DFT results

Q: What does r2SCAN give for OsAs4 [C2221] (remark: without LO-TO splitting)?
A: The maximum zone-center phonon frequency (no LO-TO splitting) is 305 cm-1.

Task: estimate the HSE06 result for tetragonal Al₃Ru₄W [#139].
Answer: bulk modulus K 261 GPa

Task: estimate the r2SCAN result for rhombohedral CuNb₂C [#166] (at the lattice parameters of Nb₂AuC).
Answer: DOS within ~0.2 eV of E_F 0.602 states/eV per atom and average v_F 3.945 10⁵ m/s

Q: What does PBEsol give for monoclinic Au₃Pt [#12] (+1.2% isotropic strain within the (001) plane)?
A: The volume is 16.5 Å3/atom.